| Formula | System | Functional | Remark | Average effective coordination number of Sm | Average Sm bond length [Å] | Average atoms-in-molecules (AIM) charge on samarium [e] | Shortest interatomic distance d(Sm–Sm) [Å] | Separation of the closest Sm–V_O pair [Å] | Mean Δ(bond vector) far from dopants [Å] |
|---|---|---|---|---|---|---|---|---|---|
| freestanding Hf<sub>0.5</sub>Zr<sub>0.5</sub>O<sub>2</sub> membrane with (001) faces and 6 cation layers, derived from the monoclinic P21/c polymorph | Hf and Zr in alternate planes, 2×1 cell, bare, doped with 2 Sm for Hf and 1 O vacancy per 53 Å² cell, dopants in the outermost cation layer at the face with the lower vacuum level before doping | r²SCAN+rVV10 | not checked against measurements | 4.65 | 2.276 | 2.10 | 4.33 | 2.21 | 0.03 |